Calculated properties

DFT (r2SCAN) gives AgSeO4 (No. 62) a valence-band separation Ev1 − Ev2 within the VBM spin channel of 0.22 eV.

r2SCAN+U gives CeLi2NaCl6 (No. 146) a valence-band separation Ev1 − Ev2 within the VBM spin channel of 1.98 eV and an energy separation between the spin-up and spin-down valence-band maxima of 1.98 eV.

r2SCAN+U gives MoAlO3 (No. 11) a valence-band separation Ev1 − Ev2 within the VBM spin channel of 0.00 eV.

DFT (r2SCAN) gives HgCsF6 (No. 12) a valence-band separation Ev1 − Ev2 within the VBM spin channel of 0.94 eV.

r2SCAN+U gives YbFeP2O8 (No. 12) a valence-band separation Ev1 − Ev2 within the VBM spin channel of 0.09 eV.

DFT (r2SCAN) gives PuRbF5 (No. 15) a valence-band separation Ev1 − Ev2 within the VBM spin channel of 0.00 eV and an energy separation between the spin-up and spin-down valence-band maxima of 2.64 eV.

r2SCAN+U+rVV10 predicts that Cs2MnCl4 (P21/m) has a valence-band separation Ev1 − Ev2 within the VBM spin channel of 0.22 eV.

DFT (r2SCAN) gives Np2CeSr3N6 (No. 12) a valence-band separation Ev1 − Ev2 within the VBM spin channel of 0.03 eV.

r2SCAN+U+rVV10 gives Mn2TlRb2Cl7 (No. 139) a valence-band separation Ev1 − Ev2 within the VBM spin channel of 0.00 eV.

r2SCAN+rVV10 predicts that K2HgPaI6 (R3) has a valence-band separation Ev1 − Ev2 within the VBM spin channel of 1.03 eV and an energy separation between the spin-up and spin-down valence-band maxima of 1.01 eV.

r2SCAN+rVV10 predicts that Ga2EuI6 (No. 146) has a valence-band separation Ev1 − Ev2 within the VBM spin channel of 0.00 eV and an energy separation between the spin-up and spin-down valence-band maxima of 1.80 eV.

r2SCAN+U gives elpasolite-type K2LiFeF6 (Fm-3m) a valence-band separation Ev1 − Ev2 within the VBM spin channel of 0.20 eV.